{"formula": "HfMoSi", "sg": "Pnma, no. 62", "xc": "DFT-PBEsol", "electronic density of states near the Fermi level (within about 0.4 eV) [states/eV per atom]": 0.438}
{"formula": "HfNi2Si2", "sg": "I4/mmm, no. 139", "case": "(100) surface, 5.6 Å film", "xc": "PET-OMat-S (machine-learned potential)", "surface energy per unit area [J/m^2]": 2.08}
{"formula": "zinc blende CdO", "case": "(110) surface, 14.2 Å film", "xc": "DFT (r2SCAN)", "remark": "doubtful: it includes the strain energy of another functional's geometry", "surface energy per unit area [J/m^2]": 0.96, "measured": "CdO (Fm-3m): mean surface energy = 0.5 J/m² (rough surface enthalpy from heat of dissolution of powder, heat of solution calorimetry)"}
{"formula": "In3AlGa2Se4Te2", "case": "sheet", "xc": "DFT (r2SCAN)", "remark": "doubtful", "conduction band minimum below the vacuum level [eV]": 3.77}
{"formula": "PbSnSTe", "sg": "R3m, no. 160", "case": "(11-20) surface, 6.6 Å film", "xc": "PET-MAD-S 1.6 (machine-learned potential)", "surface energy per unit area [J/m^2]": 0.42}
{"formula": "GeAsSe", "sg": "Pnna, no. 52", "case": "sheet, 3 layers", "xc": "r2SCAN+D3(BJ)", "conduction band minimum below the vacuum level [eV]": 3.83}
{"formula": "Ba4Ti3SnO12", "sg": "R3m", "xc": "MACE-MPA-0 (machine-learned potential)", "V/N [A^3/atom]": 13.7}
{"formula": "Ba4ICl7", "sg": "Pm", "case": "neutral H interstitial, 24-atom cell", "xc": "HSE06@PBE", "remark": "doubtful", "calculated largest E_g near the Fermi energy [eV]": 2.804}
{"formula": "CdZn5S6", "sg": "P3m1, no. 156", "case": "bromine-on-sulfur substitution (Br_{S}) (site 1 of 6), 1 in 18", "xc": "DFT-PBEsol", "calculated largest E_g near the Fermi energy [eV]": 1.269, "calculated ε(lowest unoccupied) − ε(highest occupied) [eV]": 0.000}
{"formula": "Pb2SSe", "sg": "R-3m", "case": "(11-20) surface, 8.5 Å film", "xc": "PBE+rVV10L", "remark": "doubtful: it includes the strain energy of another functional's geometry", "surface energy per unit area [J/m^2]": 0.44}
{"formula": "Ge6S3Se2Te", "sg": "P3m1, no. 156", "case": "neutral interstitial oxygen (O_{i}), 36-atom cell, from the pure elements", "xc": "DFT-PBE", "remark": "doubtful: it includes the strain energy of another functional's geometry", "ΔE_f [eV]": -0.17}
{"formula": "Na2CuF4", "sg": "P2_1/c, no. 14", "case": "(010) surface, 4.6 Å film", "xc": "PBE+D4", "conduction band minimum below the vacuum level [eV]": 2.93}